Formula & Case & Theory & Remark & net GPC (Ru, 200 °C) [atoms/nm²] \\
\hline
thermal atomic layer deposition of Ru on Ru(0001) from RuO$_{4}$ and SiH(CH$_{3}$)$_{3}$, with RuO$_{4}$ dosed first & doses: 10 Pa for 2 s then 100 Pa for 10 s, with 5 s purges & a mean-field microkinetic model on optB88-vdW//rev-vdW-DF2 (worse than guessing on published processes) & this model missed its lab check; no growth of Ru, with solid SiO2 favoured; that may be false, as this functional puts deposition too far uphill & 0.00 \\